Computed values

rVV10 predicts that a sheet of Bi3InSb2Te9 in Cm (2 layers) (remark: doubtful) has an effective mass of electrons of 0.38 m_e.

r²SCAN predicts that a (010) slab of Al3ZnSr2 in #8 (4.7 Å thick layer) has a density of electronic states g(E) within roughly 0.2 eV on either side of the Fermi level of 0.903 states/eV per atom.

GGA-PBEsol gives a (010) slab of In2ZnPdPt2Hf3 in #38 (12.9 Å thick layer) a work function φ of 4.33 eV.

HSE06 gives V_{Mg}[0] (next to 1 Al, 10 Mg and 1 Sn) in SnAlMg14 in #149 (48-atom cell, chemical potentials of the pure elements) (remark: doubtful: it includes the strain energy of another functional's geometry) a formation energy E_f of 0.63 eV.

GGA-PBEsol gives V_{O}[0] (site 1 of 5) in SiO2 (silica) in #36 (24-atom simulation cell, O-rich chemical potentials) a formation energy E_f of 4.94 eV.

LDA gives ordered FeNi6Al0.5Ga0.5 in #139 (remark: doubtful: it includes the strain energy of another functional's geometry) a formation energy per atom of -0.22 eV/atom.

PET-MAD-S 1.6 (machine-learned potential) gives ordered LiAl0.75Ga0.25Se2 in #119 a V/N of 23.0 A^3/atom.

PET-OMat-S (machine-learned potential) gives a (110) slab of Zn3Au2Rh in #123 (6.4 Å thick layer) a surface energy σ of 0.99 J/m².